At the LDA level, anatase hafnia (remark: doubtful: it includes the strain energy of another functional's geometry) shows a relative energy vs. the Pca21 polymorph of 51.81 meV per atom.